Calculated properties

AlNb3O6 (space group P6322); HSE06; average volume per atom: 10.8 Å³ per atom
TmCuO2 (space group R-3m), temperature: 300, mass of: Tm, mass: 27.0; Boltzmann equation in r²SCAN+U, with Tm's mass set to 27; relative coherence contribution to the lattice thermal conductivity at 300 K (BTE, r2SCAN+U, mass of one element modified): 0.93 %; proportion of heat-carrying phonon scattering caused by 4-phonon interactions at 300 K (Peierls-Boltzmann equation, r2SCAN with a Hubbard U correction, one element assigned a different mass): 12.0 %; phonon mean free path at 50% cumulative lattice thermal conductivity at 300 K (BTE, r2SCAN+U, one element's mass changed): 30.8 nm; a-axis phonon thermal conductivity κ_ph at T = 300 K (Boltzmann transport, r2SCAN with Hubbard U, one element's mass artificially changed): 25.91 W/m-K; b-axis lattice thermal conductivity κ_l at T = 300 K from Boltzmann transport theory in r2SCAN+U, with one element assigned a different mass: 25.91 W/m-K; lattice thermal conductivity along the c axis at 300 K (BTE, r2SCAN+U, one element's mass altered): 30.59 W/m-K
SrGaAsO (space group P63mc); r²SCANh; average volume per atom: 20.6 Å³ per atom
BeHfTe (space group Cmcm); isotropic Eliashberg theory in r²SCAN; isotropic Eliashberg T_c: 0.0 K
LiMgAlF6 (space group P312), temperature: 300; Boltzmann equation in PET-MAD, on a structure that the potential relaxed and DFT didn't; directionally averaged lattice contribution to the thermal conductivity at 300 K (MLFF + BTE): 4.07 W/m-K; BTE-calculated κ_latt in the direction of easiest heat flow at 300 K (ML interatomic potential): 4.93 W/m-K; smallest eigenvalue of κ_lat (ML potential, phonon BTE, T = 300 K): 2.34 W/m-K; κ_L,max/κ_L,min at 300 K (MLIP, BTE): 2.11; mean phonon thermal conductivity κ_ph at 300 K for isotopically pure material (Boltzmann transport, machine-learned force field): 4.08 W/m-K; average phonon broadening relative to mode frequency at 300 K from the BTE with a machine-learning force field: 6.30 %
HfNb6Mo5 (space group P4/mmm); r2SCAN; ρ(300 K): 20.7 μΩ-cm
CaIn2GeN4 (space group I-42m); r2SCAN; bulk elastic modulus: 122 GPa
Ba2Hg(BO3)2 (1 0 2) (space group Pbca); r2SCAN (remark: may be polar); surface energy σ: 0.53 J/m²
Sc4BeB6 (space group Cmmm); r2SCAN; formation enthalpy: -0.70 eV/atom
Fe2Co7Al2B8 (space group Imm2), (001) surface; r2SCAN; surface energy σ: 2.06 J/m²
Cs2AgIn3Te6 (space group C2/c); r²SCAN+rVV10; crystal density: 5.17 g/cm3; energy relative to competing phases: -2 meV atom⁻¹; E_coh: 3.03 eV/atom
ReAlGe (space group I4mm); HSE06; calculated electronic band gap: 0.59 eV
Pb5Bi3 (space group Cmmm); r²SCAN+rVV10; Drude plasma frequency for E ∥ a: 6.80 eV; b-axis plasma frequency: 6.57 eV; unscreened plasma frequency along c: 7.18 eV; max. eigenvalue of the ω_p tensor: 7.18 eV
RbCuHfS3 (1 3 0) (space group Cmcm); r2SCAN; surface energy σ: 0.44 J/m²
Rh4Zn3Al (space group Im-3m); PBEsol; bulk elastic modulus: 205 GPa
CaMgZn2O4 (space group Cmc21); r2SCAN; average volume per atom: 13.0 Å³ per atom
TlAgMn3Te4 (space group Ima2), temperature: 300; r²SCAN+rVV10; four-phonon contribution to the total scattering rate of heat-carrying phonons at 300 K (BTE, r2SCAN): 31.5 %; mean free path above which phonons carry half of the heat at 300 K (Boltzmann transport, r²SCAN): 2.9 nm
Fe4AsTe3 (space group P-43m); r2SCAN; largest local moment: 3.23 Bohr magnetons; μ_0M: 0.00 T
lanthanum gallium garnet (La3Ga5O12) (space group Ia-3d); r2SCAN; net spin moment: 0.00 μ_B/atom
CdGa4As4S (space group R3m); r2SCAN; crystal density: 5.17 g/cm3; energy relative to competing phases: 7 meV atom⁻¹; E_coh: 3.20 eV/atom
Si2B3O6N (space group R32); r2SCAN; crystal density: 2.27 g/cm3; energy relative to competing phases: 166 meV atom⁻¹; E_coh: 6.44 eV/atom
Rb3Au2Br (space group I4/mmm); G0W0 with the Bethe-Salpeter equation (from r²SCAN); calculated E_g^opt (G0W0+BSE): 4.00 eV; lowest direct excitonic transition energy from G₀W₀ and the Bethe–Salpeter equation: 4.08 eV; calculated exciton binding energy included in the optical gap: 0.86 eV
tin(II) oxide (SnO) (space group P63mc); r2SCAN; crystal density: 5.15 g/cm3; energy relative to competing phases: 427 meV atom⁻¹; E_coh: 4.03 eV/atom [lab value: SnO (P4/nmm): cohesive energy 837.1 kJ/mol (atomisation enthalpy at 298 K); SnO (tetragonal, P4/nmm): density 6.446 g/cm³ (273 K)]
SrGe5(P2Se6)3 (space group Pc); HSE06; calculated band gap with SOC: 2.20 eV
guyanaite (chromium(III) oxyhydroxide) (space group Pmn21); r²SCAN+U; net spin moment: 0.00 μ_B/atom
NaCa2Lu2AsS4 (space group C2/m), carriers: holes; HSE06 with spin-orbit coupling where it matters, at 300 K; HSE06 hole DOS mass: 0.79 m_e
rutile tin(IV) oxide, temperature: 300; Boltzmann equation in r²SCAN; isotropic average of the lattice thermal conductivity tensor at 300 K (Boltzmann transport, r2SCAN meta-GGA): 46.13 W/m-K; r2SCAN phonon thermal conductivity κ_ph in the direction of poorest heat conduction at 300 K: 39.26 W/m-K; lattice thermal conductivity anisotropy κ_max/κ_min at 300 K (r2SCAN): 1.5; mean phonon Γ/ω (r2SCAN, 300 K): 0.7 %; wave-like tunneling fraction of the lattice thermal conductivity at 300 K from the Boltzmann transport equation with r2SCAN: 0.00 % [lab value: thermal conductivity 30.3 W/(m K) (ceramic, 311 K, 98% SnO2, bulk density 6.62 g/cm3)]
copper(I) chromite (CuCrO2) (space group R-3m), temperature: 300; r²SCAN+U; relative weight of four-phonon processes in the scattering of heat-conducting phonons at 300 K (r2SCAN+U Boltzmann transport): 17.4 %; MFP above which phonons contribute half of κ_L at 300 K from the Boltzmann transport equation with r²SCAN+U: 108.3 nm
YTa2O5N (space group P21); r2SCAN; crystal density: 8.20 g/cm3; energy relative to competing phases: 52 meV atom⁻¹; E_coh: 7.39 eV/atom
Cs4CdGa12Sb6P4 (space group R-3); r2SCAN; average volume per atom: 26.5 Å³ per atom
GeTe2Se2S6O18F6 (space group P-1), gap: HSE06, wavelength: 589, thickness: 500; r²SCAN with independent particles and HSE06's gap; α(589 nm): 0.00 per μm; theoretical maximum solar cell efficiency for a film 500 nm thick: 8.8 %; ε_∞ (IPA): 3.31
double perovskite Cs2CuSbCl6; r²SCAN+U+rVV10; bulk elastic modulus: 36 GPa